Calculated properties

formula & space group & method & remark & result \\
\hline
V$_{6}$WMo$_{5}$ & Immm & r2SCAN meta-GGA & metallic, and in good metals electrons carry most of the heat & bulk over shear modulus 3.68; longitudinal sound speed 5.91 km/s; transverse sound speed 2.64 km/s; mean sound speed 2.98 km/s; Debye temperature 365 K; minimum lattice thermal conductivity 1.1 W/(m K) \\
CsNaThCl6 & P-31c & HSE06 hybrid DFT & - & calculated least direct gap 6.82 eV; calculated band gap with spin-orbit coupling 6.72 eV; calculated least direct gap with spin-orbit coupling 6.74 eV \\
Fe$_{6}$Al$_{2}$B & Fm$\bar{3}$m & r2SCAN meta-GGA & - & states at the Fermi level per eV per atom of its element (Fe 3d) 1.02; states at the Fermi level per eV per atom of its element (Al 3p) 0.23; states at the Fermi level per eV per atom of its element (B 2p) 0.22 \\
Na2ScInO4 & P2/m & r2SCAN shifted to the HSE06 gap & - & onset of direct absorption at 1 per μm 4.77 eV; calculated onset above band gap 0.27 eV; onset of direct absorption at 10 per μm 5.51 eV; direct absorption at 589 nm 0.00 per μm; efficiency of an ideal solar cell 0.5 μm thick by direct absorption 0.0 % \\